Formula  Case  Functional  Remark  Adsorption-induced change in the spin magnetic moment of the ferromagnetic slab [μB per molecule]
pristine Co(0001)  ordered monolayer of the phosphonic acid C11H25O3P (R-PO(OH)2 → RPO3H* + ½ H2, R = undecyl), 4.76 molecules/nm², 1 per cell  optB88-vdW on rev-vdW-DF2 geometries  not checked against measurements; uncertain by about 0.2 μB  0.0